ScZrCo4 (F-43m)
functional: PBEsol+DMFT
calculated band-gap energy: 0.00 eV

CdHg2Zn3Se6 (Pmm2)
functional: PET-OMat-S+D3(BJ) (machine-learned potential)
cell volume per atom: 25.8 Å³ per atom

BaScPd2Ga2 (P-3m1)
functional: r2SCAN meta-GGA
e-ph resistivity at 300 K (I ∥ ab): 36.62 uOhm cm
e-ph resistivity at 300 K (I ∥ c): 136.7 uOhm cm
EPC constant λ: 0.656
electron mean free path at 300 K: 3.473 nm

Ti5Pd (Cmmm), +3% axial strain in the [100] direction
functional: r²SCAN+SOC
cell volume per atom: 16.6 Å³ per atom

RbAuS2 (Pmmm)
functional: HSE06 hybrid DFT
calculated minimum direct band gap: 2.007 eV

YIn2Al (P4/mmm)
functional: HSE12s
C44: 35.86 GPa
Poisson's ratio (Hill): 0.255
polycrystalline longitudinal elastic wave velocity vl: 4.260 km/s
polycrystalline transverse sound velocity: 2.442 km/s
elastic Debye temperature θD: 284.6 K

MgSbO2F (P21/m), -1% uniaxial strain along [001]
functional: rVV10
remark: without LO-TO splitting
maximum zone-center phonon frequency (no LO-TO splitting): 641 1/cm

ScRh3 (Pm-3m)
functional: r2SCAN meta-GGA
N(E) within ~0.2 eV of EF: 0.807 states/eV per atom
mean Fermi velocity ⟨vF⟩: 4.381 10⁵ m/s

Ta4CuAu2 (Cmmm), at the lattice parameters of Ta4CuNi2
functional: r2SCAN meta-GGA
nearest-neighbor distance averaged over all atoms: 2.503 Å
average distance from the Au site to its 12 nearest neighbors: 2.698 Å

Zn2SSe (P3m1), +0.5% biaxial strain parallel to (0001)
functional: GGA-PBEsol
lowest optical phonon frequency at Γ (imaginary shown as negative): 60.88 1/cm
orientation-averaged phonon thermal conductivity at 300 K: 16.34 W m⁻¹ K⁻¹
lattice thermal conductivity perpendicular to the c axis at 300 K: 16.70 W m⁻¹ K⁻¹
κL along the c axis at 300 K: 15.62 W m⁻¹ K⁻¹
isotopically pure lattice thermal conductivity κ_pure at 300 K, averaged over x, y and z: 17.12 W m⁻¹ K⁻¹

Al3InNP2As (Pm)
functional: DFT-LDA
cell volume per atom: 18.6 Å³ per atom

B2NP (P-4m2), -1.5% biaxial strain parallel to (110)
functional: r2SCAN meta-GGA
remark: without LO-TO splitting
maximum zone-center phonon frequency (no LO-TO splitting): 1009 1/cm

Cd5NiO6 (C2/m)
functional: PET-OMat-S (machine-learned potential)
lowest optical phonon frequency at Γ (imaginary shown as negative): 82.37 1/cm

Pb3MgS2Se2 (R3m)
functional: PET-OMat-S (machine-learned potential)
cell volume per atom: 26.1 Å³ per atom

Mg3Zn2 (P-3m1)
functional: GGA-PBEsol
lowest optical phonon frequency at Γ (imaginary shown as negative): 109.3 1/cm
e-ph resistivity at 300 K (I ∥ ab): 7.688 uOhm cm
e-ph resistivity at 300 K (I ∥ c): 11.43 uOhm cm
EPC constant λ: 0.237
electron mean free path at 300 K: 20.49 nm

SbNbO4 (Cmc2_1), +0.8% biaxial strain parallel to (001)
functional: HSE06 hybrid DFT
distance from antimony to the furthest atom in its first coordination sphere: 2.177 Å
lattice strain perpendicular to the (001) planes: -0.797 %